Ir(111)-(2×2) with 0.25 ML of O in fcc sites, surface Ir atom (bonded to 9 Ir, and to Co of the adsorbate; 1.2 Å below the adsorbate-free surface's top heavy atom; one of 2 alike) beside intact adsorbed CoCp(CO)2, 0.98 nm⁻² coverage by RPBE ΔSCF on r²SCAN+rVV10 geometries (remark: its lab check passed, but had no case like this; partly dissociated, with a bond stretched by over 18%; at best metastable, as a reacted form is lower; a bond of the surface opens) → Ir 4f7/2 BE (vs. E_F, one-point calibration to experiment) 60.50 eV, XPS chemical shift of Ir 4f7/2 from the substrate component -0.31 eV